First-principles data

Compound, Space group, Case, Functional, Remark, Result
monoclinic gallium oxide, -, "H-Li pair (H_i–Li_Ga), Ga site, CN = 4 (O), d_avg = 1.84 Å, M = 1 μB (q = 0), 0 μB (q = -1)", DD-r2SCAN, such values missed their lab check, "ΔE_rel at q = 0, initial geometry q = -1 1.30 eV; HR factor, q = 0, starting at the q = -1 geometry 30; effective vibrational quantum ħΩ at charge 0 along the generalized coordinate Q between charge states 0 and -1 38 meV; ΔE_rel at q = -1, initial geometry q = 0 1.46 eV; HR factor, q = -1, starting at the q = 0 geometry 30; effective vibrational quantum ħΩ at charge -1 along the generalized coordinate Q between charge states 0 and -1 44 meV"
monoclinic hafnium oxide, -, "interstitial Ni, total magnetic moment 1 μB for q = +1 and 0 μB for q = 0", r2SCAN, a lower electronic state was found; such values missed their lab check, "ΔE_rel at q = +1, initial geometry q = 0 1.62 eV; ΔE_rel at q = 0, initial geometry q = +1 1.82 eV"
α-quartz silica, P3221, "vacancy-Al pair (V_O–Al_Si), spin magnetic moments of 0 and 1 μB in charge states +1 and 0, respectively, metastable in charge state +1", r2SCAN, it has rearranged away from the named sites; one charge is never the lowest (negative U); such values missed their lab check, "ΔE_rel at q = +1, initial geometry q = 0 2.79 eV; ΔE_rel at q = 0, initial geometry q = +1 2.74 eV"
4H-silicon carbide, P63mc, "H-As pair (H_i–As_Si), at the k site of the Si sublattice, magnetization 0 μB (charge state +2) and 1 μB (charge state +1), metastable geometry in charge state +2", DD-r2SCAN, one charge is never the lowest (negative U); the pair isn't bound at some charges; from an extrapolated curve; such values missed their lab check, "ΔE_rel at q = +1, initial geometry q = +2 1.67 eV"